Simulation summary

Compound	Space group	Functional	Volume-specific absorption cross-section σ_abs/V of a small sphere in H₂O (400–700 nm) [μm²/μm³]	Volume-specific absorption cross-section σ_abs/V of a small sphere in H₂O (700–1350 nm) [μm²/μm³]
orthorhombic Al2Ag5La	No. 71	DFT (r2SCAN)	31	3.6